With r2SCAN meta-GGA, we obtain for PdPt3Si4 (#6) a K_0 of 180 GPa. With r2SCAN+U, we obtain for CuNi2TeO6 (#1) a K_0 of 170 GPa. Calculations on ZrIr2Pt (#123) with r2SCAN meta-GGA yield a K_0 of 276 GPa. Calculations on InAsO4 (Cmcm) with r2SCAN meta-GGA yield a K_0 of 84 GPa.